DFT results

## trigonal BaRe2O8 (barium perrhenate) (space group P-3m1)
r2SCAN meta-GGA results
remark: with most of the surface rearranged
particle elongation (Gibbs–Wulff construction): 1
flatness of the crystal's equilibrium form: 2.01
percentage of total facet area from the dominant form in the equilibrium morphology: 56 %
⟨γ⟩_Wulff: 0.16 J/m^2
E_form (5 nm NP): -2.140 eV per atom
relative area of the {0001} form in the equilibrium morphology: 43.8 %

## (116)-oriented tetragonal NdGaSb2 surface (space group I-42d)
RPBE results
ΔE_C (RPBE): 3.85 eV